When a Ga atom (bonded to 4 O at 1.83 to 1.89 Å) in InGaZnO₄ in the amorphous state (quenched sample no. 3, free of defects) is calculated with HSE06 on r2SCAN geometries (remark: such values missed their lab check; a learned potential made the glass), the quadrupole coupling C_Q of ⁷¹Ga is 18.9 MHz.